First-principles data

zinc diffusion along the Σ5 (210)[001] symmetric tilt grain boundary in fcc aluminum by DFT-PBEsol (remark: the same calculation in r2SCAN missed its lab check) -> E_segr vs the solute in its ground-state site in bulk Al (<0 = bound) -0.19 eV